DFT results

hydroxylated ZrO$_{2}$(-111) in the monoclinic phase, with 4.5 bridging OH/nm², reaction [C6H5N]H* + Ru(EtCp)2 → [C6H5N]Ru(EtCp)* + EtCpH (Ru(EtCp)2 = bis(ethylcyclopentadienyl)ruthenium) at a full inhibitor layer of aniline (bound by aniline + OH* → C6H6N* + H2O; 2.3 per nm²), less one molecule per cell,, cell footprint 1.33 nm² by rev-vdW-DF2//r²SCAN+rVV10 (remark: not checked against measurements) → transition-state energy (relative to the separated reactants) 1.89 eV, activation barrier (from the adsorbed state) 2.93 eV, reaction energy (from the separated reactants to the adsorbed products) 1.31 eV, reaction energy (from the separated reactants to the separated products) 0.98 eV
SiFCl$_{2}$⁻ formation by electron attachment to gas-phase SiFCl$_{2}$Br with loss of a neutral bromine atom by PBE0-D3(BJ)//ωB97X-D3(BJ) (remark: not checked against measurements) → thermochemical threshold energy at 0 K 1.28 eV
NiAs-type rhodium monotelluride, r2SCAN lattice parameters and atomic positions by LAK + Boltzmann transport with a constant relaxation time (remark: the same calculation in r2SCAN missed its lab check on Hall coefficients for a constant mean free path; the mean Hall coefficient's sign depends on the scattering that is assumed) → ordinary weak-field Hall coefficient at 295 K (negative if electron-like) (field along a) 0.934 ×10⁻¹⁰ m³/C, ordinary weak-field Hall coefficient at 295 K (negative if electron-like) (field along c) -1.95 ×10⁻¹⁰ m³/C, ordinary weak-field Hall coefficient at 295 K (negative if electron-like) (averaged over directions) -0.027 ×10⁻¹⁰ m³/C
monoclinic HfO2(010) between TiN(001) electrodes with 7.5 more O per nm², Ti atom (bonded to 1 O at 1.95 Å and 5 N at 2.01 to 2.33 Å; 2.4 Å from the defect's centre; in the electrode's outer plane) at an O vacancy (2.1 Å into the monoclinic HfO2(010) from the electrode's outer plane) in a stack by PBEsol ΔSCF on r²SCAN geometries (remark: atoms' shifts narrowly missed their lab check; one small model of the interface; includes a wider rearrangement of the stack) → core-level Ti 2p3/2 binding energy (from the Fermi level, calibrated to one measured line) 456.35 eV, core-level Ti 2p binding-energy shift (relative to the mean line inside the electrode without the defect) 0.77 eV, initial-state part of the Ti 2p shift (relative to the mean line inside the electrode without the defect) 0.60 eV, final-state (screening) part of the Ti 2p shift (relative to the mean line inside the electrode without the defect) 0.17 eV
YIr2Si2 in I4/mmm, r2SCAN structure by PBEsol + Boltzmann transport with a constant relaxation time (remark: the same calculation in r2SCAN missed its lab check on Hall coefficients for a constant mean free path) → ordinary weak-field Hall coefficient at 295 K (negative if electron-like) (field along a) 5.74 ×10⁻¹⁰ m³/C, ordinary weak-field Hall coefficient at 295 K (negative if electron-like) (field along c) 4.52 ×10⁻¹⁰ m³/C, ordinary weak-field Hall coefficient at 295 K (negative if electron-like) (averaged over directions) 5.33 ×10⁻¹⁰ m³/C
a 3-atom Ir cluster on bare bixbyite In2O3(111), lowest form found, including any reaction with the surface by r²SCAN+rVV10 (remark: it reacts with the surface, and a lower structure may well be missing) → shortest Ir-Ir distance within the cluster 2.43 Å, shortest distance to a surface O atom 1.81 Å, net Bader charge on the cluster 0.19 e, net Hirshfeld spin moment on the cluster 0.6 μB, adhesion energy against the free cluster frozen in this shape (positive if bound) 8.59 eV
amorphous InGaZnO$_{4}$ surface with OH at an areal density of 6.9 nm⁻², surface O atom (bonded to In, and to Hf of the adsorbate; 0.2 Å above the adsorbate-free surface's top heavy atom) beside the adsorbed product of the step O-H* + O-HfCl3* → (O)2HfCl2* + HCl (earlier: HfCl4 binds at O-H and loses Cl as HCl), adsorption density 0.86 nm⁻² by r²SCAN+rVV10 (remark: one small patch, and a learned potential made the glass; the surface is metastable, as it has a lower form; the product may have lower forms) → bond length O-In 2.04 Å, bond length O-Hf (to the adsorbate) 1.86 Å
clean Si(111)-2×2 with adatoms, band of the Si-H stretch of SiH bonded to four Si (one mode per cell) at the reacting site after the step SnH4(g) → SnH3* + H* (at an adatom and the nearest rest atom (bare Si and bare Si)), cell covering 1.5 square nanometres by r²SCAN+rVV10 (remark: the product may have lower forms) → mean length of the stretching bonds 1.497 Å, Cartesian force constant between the bond's two atoms (along the bond) 15.9 eV/Å²
Si2N2O in Cmc21, B migration by the interstitial mechanism, path: the lowest for long-range travel within one plane, charge -1 by PBEsol (remark: not checked against measurements) → lowest principal value of the saddle's elastic dipole less the ground state's orientation average (positive if it expands the crystal) -7.7 eV, middle principal value of the saddle's elastic dipole less the ground state's orientation average (positive if it expands the crystal) -4.7 eV, highest principal value of the saddle's elastic dipole less the ground state's orientation average (positive if it expands the crystal) 8.1 eV
3R-MoS2 in R3m, Cu on Mo's site by HSE06 (remark: less sure for a partly filled d or f shell; this method missed its lab check) → transition level above valence band (0/-1) 0.28 eV, transition level below conduction band (0/-1) 1.06 eV, transition level above valence band (-1/-2) 0.91 eV, transition level below conduction band (-1/-2) 0.43 eV
copper in place of an tantalum atom in amorphous Ta$_{50}$N$_{32}$O$_{18}$, site-averaged by RPBE on r²SCAN geometries (remark: not checked against measurements; a learned potential made the glass) → substitution energy (against bulk Cu and bulk Ta) 0.93 eV
ferroelectric Pca2_1 Hf$_{0.5}$Zr$_{0.5}$O$_{2}$(001) film sandwiched between Ti-terminated TiN(111) electrodes under short-circuit conditions, 8 cation planes thick, ordered alloy, rock-salt TiN strained to fit the film, abrupt single-domain model, polarization counted from cubic fluorite, with 1/2 O added for each outermost cation at its top interface, polarized toward the top interface, at the interface that the polarization points toward by r²SCAN+rVV10 (remark: not checked against measurements; the film reconstructed here) → areal density of contacts from the film's O to the electrode's Ti 30.3 per nm², shortest length of contacts from the film's O to the electrode's Ti 2.04 Å, mean length of contacts from the film's O to the electrode's Ti 2.20 Å, areal density of contacts from the film's Zr to the electrode's Ti 12.6 per nm², shortest length of contacts from the film's Zr to the electrode's Ti 2.98 Å, mean length of contacts from the film's Zr to the electrode's Ti 3.34 Å
gas-phase ion-pair formation e⁻ + phenol → Ph⁺ + OH⁻ + e⁻ by r²SCAN-D4//ωB97X-D3(BJ) (remark: not checked against measurements) → thermochemical threshold energy at 0 K 11.16 eV
gas-phase dissociation SiEt2Cl2⁺ → SiEtCl2 + C2H5⁺ by ωB97M-V//ωB97X-D3(BJ) (remark: not checked against measurements) → dissociation energy at 0 K 2.31 eV
gas-phase reaction Al(CH3CH(CH2)CH3)2Br → Al(CH3CH(CH2)CH3)(CH3CHCH2)Br + CH3 by ωB97M-V//PBE0-D3(BJ) (remark: not checked against measurements) → reaction enthalpy at 298 K 326.2 kJ/mol
amorphous Ga2O3, O atom (bonded to 3 Ga; 3.94 Å from the defect) at an O vacancy holding two H (charge +2; as one H on metal and a hydroxyl; the missing O was bonded to 3 Ga; nearest metals Ga at 1.8 Å, Ga at 1.9 Å, Ga at 2.4 Å, Ga at 3.1 Å and Ga at 3.5 Å) by r2SCAN (remark: such values missed their lab check; a learned potential made the glass) → quadrupole coupling C_Q of ¹⁷O 5.98 MHz, field-gradient asymmetry η 0.37
a-Si$_{3}$N$_{4}$ surface bearing 4.3 NH$_{2}$ groups and 4.3 NH groups per nm², reaction [C2H3O2]* + Ru(EtCp)(NC4H4) → EtCp* + [C2H3O2]Ru(NC4H4) (Ru(EtCp)(NC4H4) = (ethylcyclopentadienyl)(pyrrolyl)ruthenium) at a full inhibitor layer of acetic acid (bound by AcOH + NH2* → C2H3O2* + NH3; 4.3 per nm²), A = 1.16 nm², P = 10 Pa by transition-state theory on HSE06-D3(BJ)//r²SCAN+rVV10 (remark: not checked against measurements; from a constrained structure, not a true saddle; its edge-sharing tetrahedra may be unusually reactive; one patch of a glass that a learned potential made; the final products' energy is unknown; the slab has a lower form; with estimated vibrations) → log10 of the net rate per site in s⁻¹, ignoring competing reactions (150 °C) -60.6, log10 of the net rate per site in s⁻¹, ignoring competing reactions (250 °C) -49.3, log10 of the net rate per site in s⁻¹, ignoring competing reactions (350 °C) -41.7
In-Ga-Zn oxide (amorphous, 1:2:1 metal atomic ratio), H atom (neighbours Zn at 1.64 Å (which has 3 O), Zn at 1.69 Å (3 O); nearest O at 2.91 and 2.92 Å) at an O vacancy holding two H (charge 0; as two H on metals; the missing O was bonded to 1 Ga and 3 Zn; nearest metals Zn at 1.7 Å, Zn at 1.9 Å, Zn at 1.9 Å, Ga at 2.4 Å and In at 3.5 Å) by LAK on r²SCAN geometries (remark: such values missed their lab check, which had only other elements; a learned potential made the glass; includes a lasting rearrangement of the glass) → quadrupole coupling C_Q of ²H 0.062 MHz, field-gradient asymmetry η 0.48
wurtzite gallium mononitride in P6$_{3}$mc, Al$_{Ga}$-N$_{i}$, net charge +1, S = 1 spin state, roughly Cs-symmetric by PBEsol on HSE06 geometries (remark: such values missed their lab check; not corrected for spin contamination; values under 150 MHz may be the supercell's) → zero-field splitting D (spin-spin part only) 14922 MHz, size of the zero-field splitting E (spin-spin part only) 16 MHz
LuGe2 in Cmcm by r2SCAN (remark: not checked against measurements) → share of the Fermi surface area (open sheets) 79 %, share of the Fermi surface area (closed hole pockets) 19 %
gas-phase ligand exchange between AlH(CH$_{3}$)$_{2}$ and BCl$_{3}$ to form AlH(CH$_{3}$)Cl and BCl$_{2}$CH$_{3}$ by transition-state theory with Eckart tunneling on PW6B95-D3(BJ)//ωB97X-D3(BJ) (remark: not checked against measurements; overstated, as the saddle lies below the reactants) → log10 of the rate constant in cm³ molecule⁻¹ s⁻¹ (100 °C, high-pressure limit) -15.6, log10 of the rate constant in cm³ molecule⁻¹ s⁻¹ (200 °C, high-pressure limit) -15.4, log10 of the rate constant in cm³ molecule⁻¹ s⁻¹ (300 °C, high-pressure limit) -15.2, log10 of the rate constant in cm³ molecule⁻¹ s⁻¹ (400 °C, high-pressure limit) -15.0
wurtzite AlN in P63mc, Ru on Al's site, charge +1, no free-carrier scattering, averaged over directions by r²SCAN + T-matrix and Boltzmann transport (remark: this method missed its lab check on dopants that give free carriers; the defect's scattering is probably a little low) → lattice thermal conductivity at 300 K (1e17 defects/cm³) 342 W/(m K), lattice thermal conductivity at 300 K (1e18 defects/cm³) 328 W/(m K), lattice thermal conductivity at 300 K (1e19 defects/cm³) 262 W/(m K), lattice thermal conductivity at 300 K (1e20 defects/cm³) 131 W/(m K), lattice thermal conductivity at 300 K (1e21 defects/cm³) 39.3 W/(m K)
BaF$_{2}$ bulk phase in Fm-3m, etch reaction BaF2(s) + 2 Hacac(g) → Ba(acac)2(g) + 2 HF(g) by rev-vdW-DF2//r²SCAN+rVV10 (remark: only r2SCAN+rVV10 has a lab check's verdict) → overall reaction energy per atom removed 3.37 eV
a-SiO$_{2}$ slab with 4.1 surface OH per nm², bis(acetylacetonato)dicarbonylruthenium adsorbed on a full inhibitor layer of (dimethylamino)trimethylsilane (bound by SiMe3(NMe2) + H* → SiC3H9* + C2H7N; 2.8 per nm²), cell footprint 1.45 nm² by transition-state theory on r²SCAN+rVV10 (remark: not checked against measurements; one patch of a glass that a learned potential made; the slab has a lower form; with estimated vibrations) → Arrhenius activation energy of molecular desorption (250 °C) 0.69 eV, log10 of the prefactor of molecular desorption in s⁻¹ (250 °C) 18.7, log10 of the rate constant of molecular desorption in s⁻¹ (150 °C) 10.4, log10 of the rate constant of molecular desorption in s⁻¹ (250 °C) 12.0, log10 of the rate constant of molecular desorption in s⁻¹ (350 °C) 13.1
(Be + W)-doped rutile TiO$_{2}$ (8-f.u. cell, Ti sites substituted with 1 Be and 1 W), stress-free P1 structure, lowest-energy arrangement identified by PBEsol (remark: not checked against measurements; the rutile cell is partly reconstructed) → lowest zone-center optical phonon (24-atom cell, no LO-TO splitting) 73 cm-1, highest zone-center optical phonon (24-atom cell, no LO-TO splitting) 901 cm-1
gas-phase reaction BiH2(iBu) → BiH3 + Me2C=CH2 by ωB97M(2)//PBE0-D3(BJ) (remark: not checked against measurements; a lower saddle may have been missed) → activation enthalpy at 298 K (one step) 223.9 kJ/mol
Si(001)-(2×1) with all other surface sites capped by H, reaction SiH2Cl2(g) → SiH2Cl* + Cl* (dissociative adsorption) at neighbouring atoms of two dimers in one row (bare Ge and bare Ge), cell cross-section 2.36 nm² parallel to the surface by RPBE//r²SCAN+rVV10 (remark: not checked against measurements) → adsorption energy before reaction (negative if bound) 0.04 eV, reaction energy (from the separated reactants to the product) -1.06 eV
amorphous Al$_{2}$O$_{3}$ surface bearing 7.2 OH per square nanometre, etch step HCl(g) → Cl (held as an anion, near the surface but with no covalent bond to it) + H (on 1 OH) (HCl splitting its H-Cl bond, starting over Al and O), simulation cell with a 1.11 nm² cross-section parallel to the surface by r²SCAN+rVV10 (remark: one patch of a glass that a learned potential made; the surface is metastable, as it has a lower form) → zero-point correction to the adsorption energy before reaction 0.06 eV, zero-point correction to the reaction energy (from the separated reactants to the product) 0.14 eV
H$_{3}$PO$_{4}$-facilitated water attack on cluster-modeled SiO$_{2}$ (Si(OH)$_{3}$-OSiH$_{3}$) with Si-O bond rupture in an aqueous medium, 1 M etchant, 3 more waters treated explicitly, associative channel, distinct from the lowest-lying path found by ωB97M-V/SMD//B3LYP-D4 (remark: this method missed its lab check) → Gibbs energy barrier at 25 °C (largest rise from the reactants or any minimum reached first) 84.5 kJ/mol
overall reaction RhF$_{6}$(g) + (3/2) N$_{2}$H$_{4}$(g) = Rh(s) + (3/2) N$_{2}$(g) + 6 HF(g) by rev-vdW-DF2 (remark: this method missed its lab check, putting depositions too far uphill) → electronic reaction energy -7.61 eV, reaction free energy with each gas at 1 bar (200 °C) -11.31 eV, reaction free energy with each gas at 1 bar (300 °C) -12.01 eV, reaction free energy with each gas at 1 bar (400 °C) -12.71 eV
conversion of adsorbed Ir(CH$_{2}$CHCH$_{2}$)$_{3}$ and adsorbed hydrogen into adsorbed Ir(CH$_{2}$CHCH$_{2}$)$_{2}$ and adsorbed CH$_{3}$CHCH$_{2}$ on Ir(211) by optB88-vdW//rev-vdW-DF2 (remark: this method puts whole depositions too far uphill) → reaction energy (each species adsorbed separately) -0.76 eV
dissociative (e,2e) reaction of gas-phase HfCl$_{3}$(NiPr$_{2}$) leading to neutral HfCl$_{2}$(NiPr$_{2}$) and the Cl⁺ ion by B2GP-PLYP-D3(BJ)//ωB97X-D3(BJ) (remark: not checked against measurements) → thermochemical threshold energy at 0 K 18.33 eV